{"compound": "amorphous Al2O3 with 7.2 OH per nm², carrying the product of O-H* + MoCp2H2 → O-MoH2(C5H5)* + CpH", "system": "reaction MoH2(C5H5)* + H2 → MoH3* + CpH, 1.11 nm² cell", "method": "r2SCAN+rVV10", "remark": "one patch of a glass that a learned potential made; the slab has a lower form", "H-C distance at the transition state (a bond that the reaction forms) [Å]": 1.12, "Mo-H distance at the transition state (a bond that the reaction forms) [Å]": 1.81, "H-H distance at the transition state (a bond that the reaction breaks) [Å]": 2.15, "lower bound on the transition state's imaginary frequency [cm-1]": 236}